Calculated properties

With r²SCAN+rVV10, we obtain for BeVS3 (C2221) a largest local moment of 1.04 Bohr magnetons, a μ_0M_s of 0.00 T and a min(E_non-FM) − E_FM of -22 meV per magnetic atom.
With r²SCAN, we obtain for MoMn₃N₄ (R-3m) a largest local moment of 3.87 Bohr magnetons, a μ_0M_s of 0.00 T, a magnitude of the spin polarization at the Fermi level of 0.00 % and a min(E_non-FM) − E_FM of -180 meV per magnetic atom.
With r²SCAN, we obtain for Zn₂NiSr₃Sb₄ (P2₁/m) a largest local moment of 0.34 Bohr magnetons, a μ_0M_s of 0.00 T, a magnitude of the spin polarization at the Fermi level of 0.00 % and a min(E_non-FM) − E_FM of -8 meV per magnetic atom.
Calculations on LaNiMn2N3 (P212121) with r²SCAN yield a largest local moment of 2.86 Bohr magnetons, a μ_0M_s of 0.00 T and a magnitude of the spin polarization at the Fermi level of 0.00 %.